Q: What does r2SCAN+rVV10 give for the (11-20) surface of BaCu4As2 (R-3m)?
A: The surface energy is 0.90 J m-2.